Calculated properties

When V3O5F (P-1) is calculated with HSE, the theoretical band gap is 1.71 eV.
We ran r²SCAN on Sr2NiRh3As4 (P-4m2) and found that its theoretical band gap is 0.00 eV.
We ran r²SCAN on La4Pd12Si (Im-3m) and found that its theoretical band gap is 0.00 eV.
We ran HSE on KTl2In3F12 (R-3m, No. 166) and found that its theoretical band gap is 5.14 eV.